Formula, Symmetry, Case, Functional, Remark, Ionization potential (IP) [eV]
CuPS₃ (100) surface, P4₂/mnm, "outermost layer 2 S, subsurface S, from the bulk band edges", r²SCAN, -, 5.53
TiV2O4, Fd-3m, "(311) surface, ending in half a plane of V over 4 O, from the bulk band edges", HSE06, -, 4.20
Ca₄SSb₂ (101) surface, I4̄2d, "outermost layer half a plane of Sb, subsurface Ca, from the bulk band edges", HSE06, -, 3.99
CaInAlS4, Cmcm, "(001) surface, ending in half a plane of Ca over S, from the bulk band edges", r²SCAN, -, 4.91
delafossite CrCuO₂ (011̄2) surface, -, "outermost layer O, subsurface CuCr, from the bulk band edges", r²SCAN+U, -, 4.94
AlS₅Sr₂Y (010) surface, Cmc2₁, "outermost layer S, subsurface S, from the bulk band edges", r²SCAN, -, 6.94
ordered CdTe₀.₂Se₀.₈ (101̄0) surface, P3m1, "outermost layer Cd₅Se₅, subsurface Cd₅Te₂Se₃, from the bulk band edges", HSE06, -, 5.58
SrCa2SnTe4, P2/m, "(10-1) surface, ending in SrCaTe2 over CaSnTe2, from the bulk band edges", r²SCAN+rVV10, -, 4.18
Sc2TiO5, Cmc21, "(110) surface, ending in 2 O over O, from the bulk band edges", HSE06, -, 7.40
CrVO4-type O₄PTi (110) surface, -, "outermost layer P, subsurface O, from the bulk band edges", r²SCAN+U, -, 6.16
SrMnAsF, P4/nmm, "(101) surface, ending in Sr over MnF, from the bulk band edges", r²SCAN, -, 2.50
H₂O₁₄PdS₄ (100) surface, P2₁/c, "outermost layer H, subsurface O, from the bulk band edges", HSE06, -, 8.48
BNa₃S₃ (001) surface, C2/c, "outermost layer half a plane of Na, subsurface BS₃, from the bulk band edges", r²SCAN, -, 3.98
beta-LiO₅PV (100) surface, -, "outermost layer O, subsurface O, 2 Li and O, from the bulk band edges", r²SCAN+U, -, 6.35
AgIn3P2Se2, P-4m2, "(001) surface, ending in half a plane of Ag over Se, from the bulk band edges", HSE06, -, 5.50
MoO₈Sc₂Zr (010) surface, Cmmm, "outermost layer 2 O, subsurface Sc₂ZrMoO₄, from the bulk band edges", r²SCAN, -, 7.13
Cs2WO4, Pnma, "(101) surface, ending in 2 O over Cs, from the bulk band edges", r²SCAN, -, 6.24
B₆Ba₂O₁₂Zn (1̄13) surface, P1̄, "outermost layer O, subsurface O and O, from the bulk band edges", HSE06, -, 7.54
Ba2SrO3, P-3m1, "(10-11) surface, ending in half a plane of Ba over O and Ba, from the bulk band edges", r²SCAN, -, 2.96
F₄FeZn (010) surface, Cmmm, "outermost layer F, subsurface ZnFeF₂, from the bulk band edges", r²SCAN+U, -, 5.69
AuS₄V₂ (010) surface, Imm2, "outermost layer Au, subsurface 2 S, from the bulk band edges", HSE06, -, 4.95
BaCu₂O₇Si₂ (100) surface, Pnma, "outermost layer O, subsurface half a plane of Ba₂Si₄, 2 O and 2 O, from the bulk band edges", HSE06, -, 6.87
Al₂Cu₃GaSe₆ (001) surface, C2, "outermost layer CuGaSe₂, subsurface CuAlSe₂ and CuAlSe₂, from the bulk band edges", HSE06, -, 5.77
ordered AgAlTe₁.₅S₀.₅ (110) surface, C2, "outermost layer Ag, subsurface Te, from the bulk band edges", HSE06, -, 5.70
Ba3Rh(CN)3, P63/m, "(11-20) surface, ending in N (out of BaN) over Ba, CN, Ba (out of BaN) and BaCN, from the bulk band edges", HSE06, -, 2.02
Na2LiBe2F7, P-421m, "(110) surface, ending in half a plane of Li over 2 F, from the bulk band edges", HSE06, -, 9.93
GeO₅Y₂ (201̄) surface, C2/c, "outermost layer O, subsurface O, from the bulk band edges", HSE06, -, 7.54
Mn(SeO3)2, P21/c, "(001) surface, ending in O over Mn, from the bulk band edges", HSE06, -, 8.69
half-Heusler ErPtSb (100) surface, -, "outermost layer half a plane of Pt, subsurface ErSb, from the bulk band edges", r²SCAN, 4f levels left out, 3.92
brannerite-type O₆V₂Zn (201̄) surface, -, "outermost layer O, subsurface V, from the bulk band edges", r²SCAN, -, 8.95
Pt₃S₈Ta₂ (100) surface, Pbam, "outermost layer S, subsurface Pt, S, S, Ta and S, from the bulk band edges", HSE06, -, 5.85
Al₂As₃Ga (331̄) surface, Cc, "outermost layer Al2As3Ga, subsurface Al2As3Ga, from the bulk band edges", r²SCAN, -, 5.46